- tetragonal ordered HgSe0.5Te0.5 [P-4m2, No. 115]: WC volume 31.8 Å³ per atom